DFT results

transition-state theory on rev-vdW-DF2//r²SCAN+rVV10 (no better than guessing on published processes) predicts that the initial uptake of tricarbonyl(trimethylenemethane)ruthenium after the inhibitor aniline (100 Pa; a layer with a one-molecule gap in each cell wherever it stays) on Ru(0001) (bare) versus SiOCH, represented by methylated amorphous SiO₂ with 2.8 Si–CH₃ and 1.4 OH per nm² (partial pressure of the precursor: 10 Pa) (remark: this method missed its lab check on sticking probabilities; first steps on ideal surfaces, not a film's selectivity; one patch of a glass that a learned potential made; the slab may have a lower form; this approach missed its lab check on selectivity; uptake on Ru(0001) may be too high; uptake on SiOCH is rough) has a log10 of the uptake rate ratio of Ru(0001) to SiOCH at 150 °C of 11.3.